Simulation summary

With r²SCAN, we obtain for BaTaSbO6 (P-31c, no. 163) (remark: without LO-TO splitting) a highest Γ-point phonon frequency of 735 cm⁻¹.
Calculations on GdTaO4 (P2/c) with GGA-PBEsol (remark: without LO-TO splitting) yield a highest Γ-point phonon frequency of 792 cm⁻¹.
Calculations on alpha-MnMoO4-type chromium vanadate (evaluated at temperature T = 600 K) with r²SCAN+U yield a lattice thermal conductivity of 4.6 W/m-K, an isotope-pure lattice thermal conductivity (LTC) of 4.6 W/m-K, a lattice thermal conductivity including grain-boundary scattering (100 nm grains) of 3.5 W/m-K, a lattice component of thermal diffusivity of 1.4 mm²/s, an isochoric heat capacity Cv of 3.17 MJ/(m³ K) and a heat-capacity-weighted mean anharmonic linewidth relative to frequency (%) of 3.2.
Calculations on ThP (Fm-3m) with r²SCAN yield an electron–phonon coupling constant λ of 0.37, a relative contribution of the three lowest phonon branches to λ of 73 %, a Tc of 0.13 K, a Tc (anisotropic) of 0.18 K, a critical temperature Tc estimated with McMillan's equation of 0.15 K and a Tc^AD of 0.15 K.
Calculations on electrons in TiTeSe4 (Imma) with r²SCAN+SOC (remark: The undoped crystal's own electrons and holes change the coefficient by 10 μV/K or more up to 10¹⁸ per cm³ at 300 K, up to 10²⁰ at 600 K and up to 10²⁰ at 900 K, and the second set's often at heavier doping and lower temperature too. Those values, of which some even have their sign reversed, hang on the gap, and on giving electrons and holes the same relaxation time. r2SCAN usually makes a gap too narrow. HSE06 gives these bands a gap of 0.45 eV) yield a Seebeck coefficient at 900 K and a carrier concentration of 1e+18 cm⁻³ of 93 uV/K, a Seebeck coefficient at 900 K and a carrier concentration of 1e+19 cm⁻³ of 64 uV/K, a Seebeck coefficient at 900 K and a carrier concentration of 1e+20 cm⁻³ of -192 uV/K and a Seebeck coefficient at 900 K and a carrier concentration of 1e+21 cm⁻³ of -179 uV/K.
With r²SCAN, we obtain for KSb2(PO4)(SO4)2 (P-1, no. 2) a maximum polar LO phonon wavenumber of 1285 cm⁻¹.
With r²SCAN, we obtain for Rb7NaSi8 (Pa-3, no. 205) (evaluated at temperature T = 300 K) a size of cubic forces relative to harmonic forces in per cent for classical thermal motion of 22, a percentage contribution of four-phonon processes to the scattering of heat-carrying phonons of 16 and a percentage contribution of tunneling to thermal conductivity of 51.
Calculations on Mg2Sc3CrS8 (R-3m, no. 166) with r²SCAN yield an rms displacement of Mg along c at 298 K of 0.095 Å, a r.m.s. amplitude of thermal vibration of Mg transverse to the c-axis at T = 298 K of 0.101 Å, an rms displacement of Sc along c at 298 K of 0.098 Å, a r.m.s. amplitude of thermal vibration of Sc transverse to the c-axis at T = 298 K of 0.094 Å, an rms displacement of Cr along c at 298 K of 0.081 Å and a r.m.s. amplitude of thermal vibration of Cr transverse to the c-axis at T = 298 K of 0.086 Å.